Q: What does SevenNet-0 (machine-learned potential) give for MgSc2SiO6 [P-6m2, no. 187]?
A: The formation energy is -2.97 eV per atom.

Task: estimate the MN15-L result for La4PTe3 [Cmmm, no. 65].
Answer: electronic density of states near the Fermi level (within about 0.2 eV) 0.467 states/eV per atom

Q: What does hybrid DFT (HSE06) give for CaMg5ZnCu intermetallic [C2/m, no. 12]?
A: The calculated energy band gap is 0.00 eV.

Q: What does DFT (r2SCAN) give for Mg2TeSe5 [C2/c]?
A: The atomic volume is 25.6 Å³ per atom.

Task: estimate the PET-OMat-S (machine-learned potential) result for NbRu7 intermetallic [Fm-3m, no. 225] (remark: without LO-TO splitting).
Answer: highest-frequency Γ mode without LO–TO splitting 192 cm^-1

Q: What does HISS give for ordered LaZnAl0.75In0.25 [Pm, no. 6]?
A: The calculated energy band gap is 0.00 eV.

Task: estimate the DFT-LDA result for Nb2CrMn3Ni6 intermetallic [C2/m, no. 12] (cell parameters taken from Nb2CrMn3Ru6).
Answer: electronic density of states near the Fermi level (within about 0.4 eV) 1.149 states/eV per atom, DOS spin polarization near E_F -20.15 % and maximum local spin moment 3.572 μB

Q: What does SevenNet-0 (machine-learned potential) give for Ta4V2FeCo intermetallic [P4/mmm, no. 123]?
A: The arithmetic mean of the Voigt and Reuss shear moduli is 49.43 GPa, the modulus of elasticity (Hill average) is 138.8 GPa, the single-crystal elastic constant C11 is 319.7 GPa, the single-crystal elastic constant C12 is 199.4 GPa, the single-crystal elastic constant C13 is 203.8 GPa and the single-crystal elastic constant C33 is 311.1 GPa.

Task: estimate the DFT (r2SCAN) result for MnAgGa2Te4 (manganese silver gallium telluride) [I-42m, no. 121].
Answer: electronic density of states near the Fermi level (within about 0.2 eV) 0.335 states/eV per atom, DOS spin polarization near E_F -35.75 %, single-crystal elastic constant C11 53.06 GPa, single-crystal elastic constant C12 31.12 GPa, single-crystal elastic constant C13 34.47 GPa and single-crystal elastic constant C33 45.61 GPa

Q: What does DFT (r2SCAN) give for CoAl6Ge2 (cobalt aluminum germanide) [P-6, no. 174]?
A: The lattice parameter along the a axis is 6.689 Å, the unit-cell edge length c is 3.783 Å, the ρ_calc is 4.147 g/cm^3, the nearest-neighbor distance averaged over all atoms is 2.446 Å, the distance from cobalt to the closest atom in its first coordination shell is 2.346 Å and the maximum first-shell bond length around cobalt is 2.491 Å.

Q: What does DFT-LDA give for C4H4O2 [P2_1, no. 4]?
A: The average electron effective mass is 1.92 mₑ.

Task: estimate the PBEsol+DMFT result for HfCr4Zn3 intermetallic [P4/mmm, no. 123] (remark: not the ground state).
Answer: largest screened d-shell local moment in the paramagnetic phase 3.736 μB and highest instantaneous on-site magnetic moment of the d electrons 3.915 μB